Calculated properties

Calculations on the aqueous cleavage of the Si-O bond of Si(CH2Cl)(CH3)2-OSiH3 (a cluster model of a silylated oxide or low-k film) by water (3 further explicit waters, in pure water, associative path) with r2SCAN-D4/SMD//B3LYP-D4 (remark: this method missed its lab check; in ωB97M-V/SMD it lies below a neighboring minimum, so is no barrier from that side) yield a G$_{rel}$ of the 2nd TS (H transfer, 25 °C, reference: reactants at infinite separation) of 109.5 kJ mol⁻¹.
With RPBE on r2SCAN+rVV10 geometries, we obtain for a shorted metal-ferroelectric-metal structure of Pca2_1 Hf$_{0.5}$Zr$_{0.5}$O$_2$(001) with O-terminated IrO$_2$(100) as top and bottom electrodes (8 cation planes thick, ordered alloy, rutile IrO2 strained to fit the film, abrupt single-domain model, polarization counted from cubic fluorite, with 1/2 O added for each outermost cation at its top interface, polarized toward the top interface) (remark: not checked against measurements; an electrode reconstructed; the reference film became distorted at an interface; includes any change in the interface's reconstruction) an energy relative to the stoichiometric interface (O$_2$ reference at 0 K, uncorrected) of -0.36 eV per O added.
With HSE06 ΔSCF on r2SCAN geometries, we obtain for a Zn atom (with a share of the trapped electrons; neighbours O at 1.95, 2.00 and 2.13 Å; nearest metal Zn at 2.49 Å; 1.78 Å from the defect) at an O vacancy (charge 0; the missing O was bonded to 1 In, 1 Ga and 2 Zn; nearest metals Zn at 1.8 Å, In at 1.9 Å, Zn at 1.9 Å, Ga at 2.5 Å and Zn at 3.4 Å) in amorphous In-Ga-Zn oxide (In:Ga:Zn = 1:1:2) (remark: not checked against measurements; a learned potential made the glass) a Zn 2p core-level shift (CLS) from the mean Zn binding energy in the pristine film of 0.06 eV.
Calculations on an N atom (in C4H13N2OSn; bonded to 2 C and Sn) of the adsorbed product of the step O-Sn(NMe2)3* + H2O → O-Sn(NMe2)2(OH)* + HNMe2 (earlier: Sn(NMe2)4 binds at O-H and loses NMe2 as HNMe2) on hydroxylated monoclinic HfO$_2$ ($\bar{1}$11) facet with 2.3 terminal OH and 2.3 μ-OH groups per nm² (coverage = 0.76/nm2) with r2SCAN ΔSCF on r2SCAN+rVV10 geometries (remark: its lab check passed, but had no case like this; the product may have lower forms) yield a binding energy E$_b$ of the nitrogen 1s level with respect to the vacuum level of the surface without adsorbates (calibrated to one measured line) of 403.25 eV.
With G₀W₀@r2SCAN + r2SCAN relaxation energies, we obtain for Bi at the Ta position in anosovite-type tantalum(V) nitride (4c Wyckoff site, 6 N neighbors, mean distance 2.08 Å) (remark: spin-orbit coupling matters here, and is left out; not converged with the cell's size; not checked against measurements) a (0/2-) transition level above the valence band of 1.17 eV.
Calculations on the C40 VSi2(0001) / 4 atomic planes of hcp Ru(0001) / C40 VSi2(0001) junction (stacking listed from the bottom, 1:3:1 coincidence supercell, up to 2.2% strain, close-packed rows aligned) with r2SCAN (remark: this method missed its lab check; an idealized interface) yield a work of adhesion (between the lower VSi2 and the Ru) of 4.75 J/m².
Calculations on the band of the Si-C stretch of CH2 bonded to C and Si (one mode per cell) at the reacting site after the step Si-H* + Si(nPr)Cl3 → Si-Si(nPr)Cl2* + HCl on Si(100)-(2×1), with one H on each dimer atom (1.2 nm² cell) with rev-vdW-DF2 (remark: the product may have lower forms) yield a harmonic normal-mode frequency of 718 cm-1.
With rev-vdW-DF2, we obtain for Cl loss from NiCl$_2$* to give NiCl* and Cl* on the Si-terminated (111) facet of NiSi$_2$ already carrying 15.6 Ni adatoms per nm² (slab area 1.15 × 10⁻¹⁴ cm² per cell) (remark: this method missed its lab check on clean surfaces' barriers; the clean surface's value is doubtful) a ΔE$_{TS}$ relative to the clean surface (gas-phase reference for both) of -0.08 eV.
Calculations on the band of the Si-H stretch of SiH bonded to three Mo (one mode per cell) at the reacting site after the step SiH4 → SiH3* + H* on clean Mo(110) (computational cell 1.1 nm² in area) with PBEsol (remark: not checked against measurements; the product may have lower forms) yield an IR intensity per cell with the field normal to the surface of 29 km/mol.
With ωB97M-V//r2SCAN+rVV10, we obtain for the reaction OH* + tBuOH → OtBu* + H2O (surface group's replacement) on hydroxylated (010) surface of β-Ga$_2$O$_3$ with terminal and bridging OH densities of 5.8 and 5.8 nm⁻², respectively (slab model with a 1.37 nm² lateral cell) (remark: not checked against measurements) a precursor-state adsorption energy before reaction (negative = bound) of -1.07 eV, a ΔE$_{rxn}$ from the separated reactants to the separated products of -0.15 eV, a reaction energy from separated reactants to separated products, best site found of -0.21 eV, a reaction energy excluding product desorption (separated reactants to adsorbed products) of -1.00 eV and an energy needed to release the adsorbed product into the gas phase of 0.85 eV.
Calculations on a zero-bias MIM junction of FE Hf$_{0.5}$Zr$_{0.5}$O$_2$(001) (Pca2_1) with Mo(110) on both sides (8 cation layers thick, ordered cation sublattice, bcc Mo matched to the film's in-plane cell, single-domain model with abrupt interfaces, polarization taken relative to cubic fluorite, Al-substituted first electrode plane at the top interface, polarization pointing toward that interface) with LDA on r2SCAN+rVV10 geometries (remark: the same calculation in HSE06 missed its lab check) yield a φ$_{Bn}$ at the interface where P points from the electrode into the film of 1.17 eV, a Φ$_n$ (P pointing toward the interface) of 0.39 eV, a depth of the valence-band maximum below the electrode Fermi level (P away from the interface) of 2.80 eV and a hole Schottky barrier height with polarization pointing toward the interface of 3.58 eV.
Calculations on the etch step (*O)3SiF + H2O(g) → (*O)2SiF(OH) + *OH (H2O breaking the Si-O back bond; biaxially strained by -2%) on α-cristobalite SiO2(101) with 4.9 single silanols per nm² (1.57 nm² cell) with r2SCAN+rVV10 (remark: charges from the smooth valence density) yield a q$_{Bader}$(TS) summed over the atoms from the gas of -0.06 e and a total QTAIM charge of the gas-derived atoms with the reaction products adsorbed of -0.12 e.
Calculations on an O atom (bonded to 4 Zn at 1.89 to 2.34 Å) in amorphous Ga-Zn oxide (Ga:Zn = 1:5) (defect-free, quenched sample 3) with HSE06 on r2SCAN geometries (remark: such values missed their lab check; a learned potential made the glass) yield an oxygen-17 quadrupolar coupling C_Q of 1.99 MHz.
Calculations on a single Cr adatom at a B step (with a triangular microfacet) of Pt(111) with transition-state theory on r2SCAN+rVV10 with PBEsol's prefactor (remark: this method missed its lab check on barriers; the slab's magnetism may be an artefact) yield a hop frequency per pathway on the terrace at 25 °C of 5.1e+09 s⁻¹, a hop frequency per pathway on the terrace at 100 °C of 1.8e+10 s⁻¹ and a hop frequency per pathway on the terrace at 250 °C of 7.6e+10 s⁻¹.
With HSE06, we obtain for a Ga–Ga defect pair (Ga$_{\mathrm{Mg}}$–Ga$_{\mathrm{Mg}}$) in rock-salt magnesium oxide (charge -1, spin 1/2, about C2h symmetry, nucleus: O with 4 Mg at 1.90 to 2.12 Å and 1 Ga at 2.13 Å, 2.13 Å from the atom with the most spin, mean of 2 alike) (remark: this charge is never the stable one) a ¹⁷O HFC principal value A$_{ii}$ (lowest in magnitude) of -7.85 MHz, an intermediate-magnitude principal value of the ¹⁷O hyperfine tensor of 19.1 MHz, a principal component of A(¹⁷O) with the largest absolute value of 23.3 MHz and a core-polarization contribution to the ¹⁷O isotropic hyperfine coupling constant of 6.08 MHz.
Calculations on the reaction O-H* + Ta(NtBu)(NEt2)3 → O-Ta(NtBu)(NEt2)2* + HNEt2 (first ligand exchange) on hydroxylated m-ZrO$_2$(001), OH_br density = 7.5 nm⁻² (br = bridging) (slab model with a 1.07 nm² lateral cell) with r2SCAN+rVV10 yield a r(Ta-O), bond formed, in the product geometry of 2.00 angstrom.
With RPBE//r2SCAN+rVV10, we obtain for the reaction H* + H* → H2(g) (recombinative desorption) at two bonded surface atoms (In-H and P-H) on otherwise clean InP(111)A 2×2 surface (slab model with a 1.80 nm² lateral cell) (remark: r2SCAN+rVV10 missed its lab check on barriers; a higher saddle may lie on the way) a barrier height of 1.55 eV and an E$_a$,rev (from adsorbed products) of 1.64 eV.
With r2SCAN+rVV10, we obtain for the ligand transfer F* + HCOOH → HCOO* + HF, which hands HCOO to a top In atom (originally bonded to 3 O and 3 F) on fluorine-terminated bixbyite-type In$_2$O$_3$(111) with a F surface density of 3.4 nm⁻² (periodic surface cell, 1.78 nm² in area) (remark: not checked against measurements; the ligand ends on another atom) a ΔE$_{rxn}$ (separated reactants → separated products) of -0.56 eV.
With PBEsol on rescaled r2SCAN geometries, we obtain for a self-supporting film (orientation (110), thickness 1.91 nm) of orthorhombic zirconium disilicide [Cmcm, no. 63] (32 atomic planes, both surfaces truncated at the Si plane 0.37 Å above the next Si plane, current in the [1$\bar{1}$0] direction at 300 K) (remark: not checked against measurements) a ballistic conductance per unit width of 4.16 G₀/nm, a Sharvin conductance per unit cross section G$_{Sh}$/A of 0.170 ×10¹⁵ S/m², a ballistic conductance per unit area normalised by its bulk value of 0.703 and a σ/σ$_{bulk}$ (same constant τ) of 0.375.
With transition-state theory on r2SCAN+rVV10, we obtain for one H2O molecule in amorphous La$_2$Si$_2$O$_7$ network (at one cell's bottleneck, in a ring of 3 La, 1 Si and 4 O atoms, centred 1.66 Å from the nearest atom of the undisturbed glass, closest contact H to O 1.40 Å) (remark: not checked against measurements; a learned potential made the glass; bonds of the glass change; may hold only below about 10^-4 Pa; for the intact gas, which may also react with the glass; uncertain by an order of magnitude or more; a real film may be far more permeable) a log₁₀[P/(mol m⁻¹ s⁻¹ Pa⁻¹)] (that cell, dilute gas, 25 °C) of -29.5.
With DD-RSH-CAM, we obtain for W on Al's site in Al8SbAs7 [F-43m] (an ordered alloy, on the 16e site with 3 As + 1 Sb neighbours at a mean 2.49 Å) a d$_{NN}$(W–As) at q = +1 of 2.47 angstrom, a displacement of W from the lattice site in charge state +1 of 0.09 angstrom, a d$_{NN}$(W–As) at q = 0 of 2.49 angstrom, a displacement of W from the lattice site in charge state 0 of 0.20 angstrom, a d$_{NN}$(W–As) at q = -1 of 2.51 angstrom and a displacement of W from the lattice site in charge state -1 of 0.41 angstrom.
With LDA + Kubo-Greenwood on PBEsol geometries, we obtain for randomly placed Ga atoms on Si sites in NiSi [Pnma] (3.1 per 100 lattice sites, or 6% of the Si sites, atoms at rest, averaged over directions) (remark: the extrapolation to zero broadening is over 20% unsure; may be somewhat high, as the method gives the perfect crystal a resistivity too) a ρ$_{res}$ of 4.3 micro-ohm cm and a ρ$_{res}$/c (c = defect concentration) of 1.4 μΩ cm per % of sites.
With r2SCAN on r2SCAN+rVV10 geometries, we obtain for a Cl atom (bonded to 2 Zn of the surface) of reacted MoO2Cl2 (split into ClMoO2 (on O and Zn) and Cl (on Zn)) on bare wurtzite ZnO(10-10) (coverage 0.75 per nm²) (remark: other products may be lower) a Q$_{Bader}$ of Cl (ground state) of -0.58 e, a QTAIM charge of Cl in the presence of the core hole, including the hole's charge of 0.07 e and an adsorbate's uptake of Bader electrons in response to core ionisation (overstates the charge transfer) of 0.32.
Calculations on an O atom (bonded to 3 In; 3.06 Å from the defect) at an O vacancy holding one H (charge -1; as H on metal; the missing O was bonded to 2 In and 1 Ga; nearest metals Ga at 1.6 Å, In at 1.6 Å, In at 2.8 Å, Ga at 3.2 Å and Zn at 3.5 Å) in amorphous mixed oxide of indium, gallium and zinc in the atomic proportions 2:1:2 with r2SCAN (remark: such values missed their lab check; a learned potential made the glass; it may ionize in a larger cell; metals trap two of the electrons, and in HSE06 such forms are almost never as stable as charge +1) yield an oxygen-17 quadrupolar coupling C_Q of 4.62 MHz and an asymmetry parameter of the nuclear quadrupole interaction of 0.32.